Simulation summary

Calculations on RhIr2V (P4/mmm, #123) (-2% (110) biaxial strain) with optB88-vdW yield a lowest zone-center optical phonon frequency (negative if imaginary) of 103.7 cm⁻¹.